Simulation summary

Fe2 Nb8 Pd1 Sb4 (I-42m, tetragonal) by r²SCAN => electric field gradient Vzz at Nb 6.29 ×10²¹ V/m², quadrupole asymmetry parameter for niobium 0.67, magnitude of e²qQ/h at the Nb site 48.6 MHz, highest-frequency Nb NQR line 7.81 MHz, electric field gradient Vzz at Fe -0.94 ×10²¹ V/m², quadrupole asymmetry parameter for iron 0.26
As1 Ga1 O1 V1 (P4/nmm, tetragonal) by r²SCAN => electric field gradient Vzz at V 4.88 ×10²¹ V/m², quadrupole asymmetry parameter for vanadium 0.14, magnitude of e²qQ/h at the V site 6.14 MHz, highest-frequency V NQR line 1.31 MHz, electric field gradient Vzz at Ga -2.14 ×10²¹ V/m², quadrupole asymmetry parameter for gallium 0.09
Mg2 Pd1 Pt2 Sc2 Zn1 (P-4m2, tetragonal) by r²SCAN => electric field gradient Vzz at Sc 0.53 ×10²¹ V/m², quadrupole asymmetry parameter for scandium 0.83, magnitude of e²qQ/h at the Sc site 2.80 MHz, highest-frequency Sc NQR line 0.556 MHz, electric field gradient Vzz at Mg 0.23 ×10²¹ V/m², quadrupole asymmetry parameter for magnesium 0.27
Al5 In1 (C2/m, monoclinic) by r²SCAN => electric field gradient Vzz at In -2.39 ×10²¹ V/m², quadrupole asymmetry parameter for indium 0.08, magnitude of e²qQ/h at the In site 44.6 MHz, highest-frequency In NQR line 7.43 MHz
RbLi2VS4 (Ama2) by r²SCAN+rVV10 => electric field gradient Vzz at Rb -2.49 ×10²¹ V/m², quadrupole asymmetry parameter for rubidium 0.89, magnitude of e²qQ/h at the Rb site 8.05 MHz, highest-frequency Rb NQR line 4.53 MHz, electric field gradient Vzz at V -1.43 ×10²¹ V/m², quadrupole asymmetry parameter for vanadium 0.83
Pa1 Se4 Sm1 (C2/m, monoclinic) by r²SCAN+rVV10 => electric field gradient Vzz at Pa 20.8 ×10²¹ V/m², quadrupole asymmetry parameter for protactinium 0.29
Fe1 Mn1 Si1 (P-62m, hexagonal) by r²SCAN => electric field gradient Vzz at Mn 3.15 ×10²¹ V/m², quadrupole asymmetry parameter for manganese 0.52, magnitude of e²qQ/h at the Mn site 25.1 MHz, highest-frequency Mn NQR line 7.19 MHz, electric field gradient Vzz at Fe 1.85 ×10²¹ V/m², quadrupole asymmetry parameter for iron 0.64
RbRaAsS4 (P21/m) by r²SCAN+rVV10 => electric field gradient Vzz at As 3.83 ×10²¹ V/m², quadrupole asymmetry parameter for arsenic 0.01, magnitude of e²qQ/h at the As site 28.8 MHz, highest-frequency As NQR line 14.4 MHz
KEu2F8 (C2/m) by r²SCAN => electric field gradient Vzz at K -0.47 ×10²¹ V/m², quadrupole asymmetry parameter for potassium 0.55, magnitude of e²qQ/h at the K site 0.682 MHz, highest-frequency K NQR line 0.358 MHz
La3Au4Zn2 (Amm2) by r²SCAN => electric field gradient Vzz at Zn 1.18 ×10²¹ V/m², quadrupole asymmetry parameter for zinc 0.15, magnitude of e²qQ/h at the Zn site 3.47 MHz, highest-frequency Zn NQR line 1.04 MHz
Ba1 La1 Si2 Zn2 (P-3m1, trigonal) by r²SCAN => electric field gradient Vzz at Si -1.02 ×10²¹ V/m², quadrupole asymmetry parameter for silicon 0.00
Rb1 Sc1 Te3 Zn1 (Cmcm, orthorhombic) by r²SCAN+rVV10 => electric field gradient Vzz at Rb 1.20 ×10²¹ V/m², quadrupole asymmetry parameter for rubidium 0.24, magnitude of e²qQ/h at the Rb site 3.87 MHz, highest-frequency Rb NQR line 1.95 MHz, electric field gradient Vzz at Zn -2.02 ×10²¹ V/m², quadrupole asymmetry parameter for zinc 0.83
At3 Fr1 Ge1 (R3m, rhombohedral) by r²SCAN+rVV10 => electric field gradient Vzz at At 108 ×10²¹ V/m², quadrupole asymmetry parameter for astatine 0.04
Ge1 Hf1 Rh2 (Cmcm, orthorhombic) by r²SCAN => electric field gradient Vzz at Rh 6.87 ×10²¹ V/m², quadrupole asymmetry parameter for rhodium 0.44, electric field gradient Vzz at Hf 15.7 ×10²¹ V/m², quadrupole asymmetry parameter for hafnium 0.52, magnitude of e²qQ/h at the Hf site 1280 MHz, highest-frequency Hf NQR line 266 MHz
CsInF4·2H2O (C2/c, monoclinic) by r²SCAN => electric field gradient Vzz at Cs 4.69 ×10²¹ V/m², quadrupole asymmetry parameter for cesium 0.46, magnitude of e²qQ/h at the Cs site 0.389 MHz, highest-frequency Cs NQR line 0.082 MHz, electric field gradient Vzz at In 2.74 ×10²¹ V/m², quadrupole asymmetry parameter for indium 0.47
GeSeBr (C2/m) by r²SCAN+rVV10 => electric field gradient Vzz at Br 54.5 ×10²¹ V/m², quadrupole asymmetry parameter for bromine 0.06, magnitude of e²qQ/h at the Br site 407 MHz, highest-frequency Br NQR line 204 MHz